DFT results

Si₅C₃ (Pm, #6), under an applied pressure of 3 GPa
functional: vdW-DF2
mean density of states in a window of roughly ±0.2 eV centred on E_F: 0.238 states/eV per atom

Ca₂NbSnO₆ (I4/m, #87)
functional: r2SCAN
mean density of states in a window of roughly ±0.2 eV centred on E_F: 0.614 states/eV per atom

ScCu₂PS₂ (I4/mmm, #139)
functional: optB86b-vdW
mean density of states in a window of roughly ±0.2 eV centred on E_F: 0.739 states/eV per atom

L10 NiPt (P4/mmm, #123)
functional: r2SCAN
mean density of states in a window of roughly ±0.2 eV centred on E_F: 0.960 states/eV per atom
average Fermi velocity: 4.352 10⁵ m/s
spin polarisation of the electronic states near the Fermi level: -61.03 %

HfCuTeSe (R3m, #160), under an applied pressure of 8 GPa
functional: PBEsol
mean density of states in a window of roughly ±0.2 eV centred on E_F: 0.526 states/eV per atom
average Fermi velocity: 4.895 10⁵ m/s

nickeline (NiAs), -1% (101̄0) biaxial strain
functional: PBEsol
mean density of states in a window of roughly ±0.2 eV centred on E_F: 0.569 states/eV per atom
average Fermi velocity: 5.381 10⁵ m/s
ΔE vs. the undeformed cell: 1.475 meV/atom
half-trace of the in-plane stress tensor (compression negative): -1.777 GPa

TiO (Pm3̄m, #221)
functional: PBEsol
mean density of states in a window of roughly ±0.2 eV centred on E_F: 0.834 states/eV per atom
total energy with respect to the C2/m structure: 86.28 meV/atom

CuHfTiBi₃ (Pmm2, #25), sheared by +2.25% between the [001] and [100] axes
functional: PBEsol
mean density of states in a window of roughly ±0.2 eV centred on E_F: 0.706 states/eV per atom
ΔE vs. the undeformed cell: 1.075 meV/atom
τ_shear: 0.701 GPa